First-principles data

- Ta5Ti2C7 (space group R-3m): r2SCAN+SOC density of states within about 0.4 eV of the Fermi level 0.287 states/eV per atom
- La3Zn2 (space group I4/mmm), Hf substituting for La (13-fold site), 1 in 15: HSE12s density of states within about 0.4 eV of the Fermi level 0.782 states/eV per atom
- Zr2VAuN (space group P4/mmm), Cr substituting for V, 25% Cr: DFT (LDA) (remark: doubtful) density of states within about 0.4 eV of the Fermi level 0.773 states/eV per atom, spin polarisation near the Fermi level -0.04 %, net spin moment of the cell 0.240 μB, largest spin moment on one atom 1.316 μB
- δ-Ni2Al3 (space group P-3m1): BEEF-vdW density of states within about 0.4 eV of the Fermi level 0.296 states/eV per atom
- CdSiAs2 (space group P-4m2), neutral vacancy on the arsenic sublattice (VAs), periodic cell with 32 atoms: DFT (r2SCAN) density of states within about 0.4 eV of the Fermi level 0.189 states/eV per atom
- La6GeSe5 (space group C2/m): HSE12s density of states within about 0.4 eV of the Fermi level 0.391 states/eV per atom
- PdSi (space group P4/nmm): hybrid DFT (HSE06) density of states within about 0.4 eV of the Fermi level 0.208 states/eV per atom
- ordered Mo0.5W2.5Al4 (space group Cmmm): MS-PBEl density of states within about 0.4 eV of the Fermi level 0.675 states/eV per atom
- Ti6Ru7Al16 (space group Fm-3m), neutral vacancy on the ruthenium sublattice (VRu) (site 1 of 2), periodic cell with 29 atoms: hybrid DFT (HSE06) density of states within about 0.4 eV of the Fermi level 0.597 states/eV per atom
- SrRhSn (space group P4/nmm), neutral boron interstitial defect (B_i), periodic cell with 24 atoms: DFT (r2SCAN) density of states within about 0.4 eV of the Fermi level 0.731 states/eV per atom
- Th7Te12 (space group P-6), neutral vacancy on the tellurium sublattice (VTe) (site 1 of 4), periodic cell with 38 atoms: DFT (PBEsol) density of states within about 0.4 eV of the Fermi level 0.528 states/eV per atom
- In4SbTe3 (space group I4/mmm): DFT (PBEsol) density of states within about 0.4 eV of the Fermi level 0.346 states/eV per atom
- Ti3TaNb2Ru6 (space group P-3m1): r2SCAN+SOC density of states within about 0.4 eV of the Fermi level 1.065 states/eV per atom
- AuSn3Te4 (space group R3m): hybrid DFT (HSE06) density of states within about 0.4 eV of the Fermi level 0.330 states/eV per atom
- Ba2MgGa3Al4 (space group P-4m2): hybrid DFT (HSE06) density of states within about 0.4 eV of the Fermi level 0.225 states/eV per atom
- B2 RuSi: r2SCAN-L density of states within about 0.4 eV of the Fermi level 0.152 states/eV per atom
- Hf2Ge (space group I4/mcm), Sr substituting for Hf, 1 in 16: r2SCAN+SOC density of states within about 0.4 eV of the Fermi level 0.541 states/eV per atom
- CdSn2ZnTe4 (space group P-1): vdW-DF2 density of states within about 0.4 eV of the Fermi level 0.290 states/eV per atom
- Ta4C2SbAs (space group P-6m2), Ge substituting for As, 1 in 4: DFT (r2SCAN) density of states within about 0.4 eV of the Fermi level 0.348 states/eV per atom
- A15 Mo3Pt (space group Pm-3n), Ir substituting for Pt, 12.5% Ir: r2SCAN+SOC (remark: doubtful) density of states within about 0.4 eV of the Fermi level 0.991 states/eV per atom
- SrPd2SnAs (space group Fmm2): SOGGA density of states within about 0.4 eV of the Fermi level 0.479 states/eV per atom
- YSc2Zn (space group P4/mmm): DFT (LDA) density of states within about 0.4 eV of the Fermi level 1.331 states/eV per atom
- Sc5Ge2Te2 (space group Cmce): DFT (r2SCAN) density of states within about 0.4 eV of the Fermi level 0.788 states/eV per atom
- La2CuO4 (space group Cmce): r2SCAN+rVV10 density of states within about 0.4 eV of the Fermi level 0.139 states/eV per atom